L12 titanium trialuminide, -0.5% uniaxial strain along [110]
functional: revTPSS
density of states within about 0.2 eV of the Fermi level: 0.579 states/eV per atom
mean Fermi velocity: 5.232 10⁵ m/s
energy relative to the unstrained cell: 0.362 meV/atom
uniaxial stress, positive in tension: -1.046 GPa

RhPt (P4/mmm)
functional: r2SCAN
density of states within about 0.2 eV of the Fermi level: 1.704 states/eV per atom
Drude plasma energy (mean over directions): 9.130 eV
Drude plasma energy (in the basal plane): 9.030 eV
Drude plasma energy (along c): 9.327 eV
resistivity times mean free path, ρλ (mean over directions): 3.317 10⁻¹⁶ Ω m²
resistivity times mean free path, ρλ (in the basal plane): 3.372 10⁻¹⁶ Ω m²

GaScZr (I4mm), on the lattice of ScZrAl
functional: r2SCAN
density of states within about 0.2 eV of the Fermi level: 0.757 states/eV per atom
mean Fermi velocity: 3.297 10⁵ m/s

fluorite-type CoSi2 (Fm-3m)
functional: r2SCAN+rVV10
density of states within about 0.2 eV of the Fermi level: 0.323 states/eV per atom
mean Fermi velocity: 7.880 10⁵ m/s
Drude plasma energy (mean over directions): 6.571 eV
resistivity times mean free path, ρλ (mean over directions): 9.313 10⁻¹⁶ Ω m²
lab value: plasma energy 5.8 eV (optical)

Al$_{4}$Sb$_{3}$Se (Pmm2), on the lattice of Sc4Sb3Se
functional: PBEsol
density of states within about 0.2 eV of the Fermi level: 0.381 states/eV per atom

Hf$_{4}$PtZn (Cmmm)
functional: AM05
density of states within about 0.2 eV of the Fermi level: 0.637 states/eV per atom

AgIrPt$_{2}$ (Pmmm)
functional: MN15-L
density of states within about 0.2 eV of the Fermi level: 1.052 states/eV per atom
mean Fermi velocity: 3.025 10⁵ m/s

Hf4AuSiC2 (P-6m2)
functional: HISS
density of states within about 0.2 eV of the Fermi level: 0.369 states/eV per atom

TiCo2Pt (P4/mmm)
functional: PBEsol
remark: doubtful: the cells may be in different spin or electronic states, so their differences needn't come from the stated change
density of states within about 0.2 eV of the Fermi level: 1.050 states/eV per atom
mean Fermi velocity: 2.373 10⁵ m/s

Rh7Ga (Fm-3m), on the lattice of Co7Ga
functional: r2SCAN
remark: doubtful
density of states within about 0.2 eV of the Fermi level: 0.775 states/eV per atom

Hf$_{3}$P$_{4}$Ti (P3m1), at 5 GPa
functional: BLYP
density of states within about 0.2 eV of the Fermi level: 0.325 states/eV per atom

AgInLaSr (P4mm)
functional: SCAN+rVV10
density of states within about 0.2 eV of the Fermi level: 0.708 states/eV per atom